{"formula": "Y-Au-Al compound YAu2Al2", "sg": "I4/mmm", "case": "(100) slab, thickness t = 10.2 Å", "xc": "MACE-MPA-0 (machine-learned potential)", "specific surface energy [J m-2]": 1.13}
{"formula": "chalcopyrite-type ZnSiP2", "case": "Pt on the Zn site, 25% Pt substitution", "xc": "r2SCAN meta-GGA", "remark": "doubtful", "total magnetic moment per cell [Bohr magnetons]": 0.004}
{"formula": "Mo4SeS2Te5", "sg": "Cm", "xc": "rev-vdW-DF2", "remark": "doubtful", "electron effective mass [m₀]": 0.60}
{"formula": "Hf4ZrSe6Te4", "sg": "P3m1", "case": "neutral Te vacancy (site 3 of 4), 45 atoms per supercell", "xc": "r2SCAN+D3(BJ)-ATM", "density of states N(E) averaged over approximately EF ± 0.4 eV [states/eV per atom]": 0.272}